Calculated properties

Q: What does r2SCAN+rVV10 give for Hf$_6$Na$_2$P$_3$Te$_6$ (P-31m)?
A: The magnetic moment is 0.0 μB per atom.

Task: estimate the r²SCAN result for the Zr$_6$U$_2$P$_9$ (2-1-12) surface (P-31m).
Answer: surface energy 0.9 J/m²

Q: What does r²SCAN give for the GaNi$_3$Ge$_2$Si$_3$ (051) surface (Imm2) (spin-paired calculation)?
A: The surface energy is 1.1 J/m².

Q: What does r²SCAN give for the Rh$_4$Mg$_8$Sr$_3$ (210) surface (Fm-3m) (remark: perhaps lowered by a distortion)?
A: The surface energy is 0.8 J/m².